First-principles data

- IrSi in Pnma, Br migration by the interstitial mechanism, at rest Br takes a site of Si and pushes that atom out, at the highest saddle for diffusion in three dimensions, Br next to 4 Si and 2 Ir, host Si displaced off the lattice sites: r²SCAN d$_{min}$(Br-Si) 2.43 Å, d$_{min}$(Br-Ir) 2.49 Å, off-center displacement of Br from the vacancy at the nearest ideal Si site 1.35 Å, bromine hopping distance 1.96 Å